{"compound": "organosilicate glass (SiCOH) with CH2 as a quarter of its bridges (modelled as Si32C16O48H32)", "system": "one Ar atom, at one cell's lowest site, centred 3.32 Å from the nearest atom of the undisturbed glass, closest contact Ar to H 3.33 Å, at rest", "method": "r²SCAN+rVV10", "remark": "the glass is a bond-switching model", "maximum guest harmonic frequency in the frozen-host approximation [cm⁻¹]": 30}
{"compound": "amorphous SiO2 of low density", "system": "one H2O molecule, at one cell's lowest site, centred 2.45 Å from the nearest atom of the undisturbed glass, closest contact H to O 2.06 Å, at rest", "method": "r²SCAN+rVV10", "remark": "the glass is a bond-switching model", "maximum guest harmonic frequency in the frozen-host approximation [cm⁻¹]": 3700, "2nd highest harmonic frequency of the guest (host atoms fixed) [cm⁻¹]": 3630, "3rd highest harmonic frequency from the guest-only partial Hessian [cm⁻¹]": 1630, "4th highest harmonic normal-mode frequency of the gas species with the glass network fixed [cm⁻¹]": 720, "5th highest harmonic normal-mode frequency of the gas species with the glass network fixed [cm⁻¹]": 650, "6th highest harmonic normal-mode frequency of the gas species with the glass network fixed [cm⁻¹]": 380}
{"compound": "hydrogenated amorphous silicon carbide (SiC:H) with 42% H (modelled as Si40C44H60)", "system": "one NO molecule, at one cell's lowest site, centred 2.18 Å from the nearest atom of the undisturbed glass, closest contact O to H 1.96 Å, at rest", "method": "r²SCAN+rVV10", "remark": "the glass is a bond-switching model; the search can miss sites where the gas takes an electron or reacts", "maximum guest harmonic frequency in the frozen-host approximation [cm⁻¹]": 1870, "2nd highest harmonic frequency of the guest (host atoms fixed) [cm⁻¹]": 290, "3rd highest harmonic frequency from the guest-only partial Hessian [cm⁻¹]": 210, "4th highest harmonic normal-mode frequency of the gas species with the glass network fixed [cm⁻¹]": 160, "5th highest harmonic normal-mode frequency of the gas species with the glass network fixed [cm⁻¹]": 120, "6th highest harmonic normal-mode frequency of the gas species with the glass network fixed [cm⁻¹]": 90}
{"compound": "amorphous Si36F8O68 representing fluorosilicate glass (SiOF) with 7 at.% F", "system": "one Ar atom, saddle-point configuration at one amorphous cell's Si11O11 ring bottleneck, nearest atom 2.1 Å from the center in the gas-free matrix, minimum penetrant–matrix distance Ar–O 2.78 Å", "method": "r²SCAN+rVV10", "remark": "the glass is a bond-switching model", "maximum guest harmonic frequency in the frozen-host approximation [cm⁻¹]": 210, "2nd highest harmonic frequency of the guest (host atoms fixed) [cm⁻¹]": 110}